First-principles data

With LDA, we obtain for the (100) facet of Ba2Ca5 (space group C2/m, No. 12) (19.7 Å thin film) (remark: doubtful: it includes the strain energy of another functional's geometry) a surface energy of 0.70 J/m².